Simulation summary

Calculations on Ca$_{2}$BeAsP [#36] with HSE06 with spin-orbit coupling yield a HSE06 overall share of valence-band-edge spins along a single axis of 99 % and a ΔE$_{valley}$ (VBM, HSE06) of 0.000 meV.